Calculated properties

According to r2SCAN+rVV10, the (110) surface of NbTe4 (space group P4/ncc) (ending in 2 Te over Te) has a half the trace of the surface stress tensor (tensile positive) of -0.2 N/m.

According to RPA+ on HSE06's orbitals, P migration by the vacancy mechanism in GaN (wurtzite, on N's site, paired with a vacancy of N, charge +1) (remark: this method missed its lab check) has a migration energy barrier for 3D percolation of 4.45 eV.